Simulation summary

compound  space group  theory  result
orthorhombic BaAg6O4 (barium silver oxide)  Pnna, orthorhombic  r2SCAN meta-GGA  splitting of the top two valence bands 0.00 eV
rhombohedral Co2Fe3Nb(PO4)6  R3, rhombohedral  r2SCAN+U shifted to the HSE06 gap  refractive index for 589 nm light polarised normal to the c axis 1.85; index of refraction along c at a wavelength of 589 nm 1.86
orthorhombic intermetallic Mn5Rh3  Cmmm, orthorhombic  r2SCAN meta-GGA  Mn 3d contribution to N(E_F) in states per eV per Mn atom 0.21; Rh 4d contribution to N(E_F) in states per eV per Rh atom 0.48
monoclinic intermetallic ScFeGa  C2/m, monoclinic  r2SCAN meta-GGA  E_f -0.32 eV per atom
cubic Y6ScTe8 (yttrium scandium telluride)  Fm-3m, cubic  r2SCAN+rVV10  position of the reflectivity dip 600 nm; reflectivity at the bottom of the spectral dip 12 %
rhombohedral BiMg2ZrO6 (bismuth magnesium zirconium oxide)  R3, rhombohedral  r2SCAN meta-GGA  distance to the convex hull 82 meV/atom; cohesive energy of the solid 5.41 eV per atom; crystallographic density D_x 6.15 g/cm³; formation enthalpy with spin-orbit coupling -2.512 eV per atom
RbPbPdF6  Imma  r2SCAN shifted to the HSE06 gap  RI at 589 nm (along a) 1.71; index of refraction for b-polarized light (589 nm) 1.95; index of refraction along c at a wavelength of 589 nm 1.72
K2BaCaCl6  P21/c  r2SCAN+rVV10  number of 3p electrons per potassium atom in filled states 6.0; occupied K 3p band center relative to the valence band maximum -10.98 eV; number of 5p electrons per barium atom in filled states 6.0; occupied Ba 5p band center relative to the valence band maximum -10.10 eV; number of 3p electrons per chlorine atom in filled states 5.8; occupied Cl 3p band center relative to the valence band maximum -0.73 eV
tetragonal intermetallic Sc5Zn4Al  P4/mmm, tetragonal  r2SCAN meta-GGA  ρλ along the worst axis 19.9 ×10⁻¹⁶ Ω m²
monoclinic HfZr2Co2Pd2As4  Pm, monoclinic  r2SCAN meta-GGA  total magnetic moment per atom 0.00 μ_B/atom
monoclinic Pd2GaSb (palladium gallium antimonide)  P21/c, monoclinic  HSE06 hybrid DFT  calculated band-gap energy 0.00 eV
trigonal CaAg5SbO6  P-31c, trigonal  r2SCAN meta-GGA  number of 2p electrons per oxygen atom in filled states 5.1; occupied O 2p band center relative to the valence band maximum -3.25 eV
orthorhombic intermetallic CaMg4Cu  Pmma, orthorhombic  r2SCAN meta-GGA  ρλ along the worst axis 24.5 ×10⁻¹⁶ Ω m²
cubic CuPF6  Fm-3m, cubic  r2SCAN meta-GGA  E_f -2.33 eV per atom
monoclinic Tl3TcF7 (thallium technetium fluoride)  Cm, monoclinic  r2SCAN+rVV10  m_e* 29.00 m_e
monoclinic Ba2SnTe2S2  P21/m, monoclinic  r2SCAN+rVV10  electron effective mass m_e* at 2° from c 0.16 m_e; CB effective mass m_e* at 2° from the a* direction 0.96 m_e; electron effective mass along b 1.2 m_e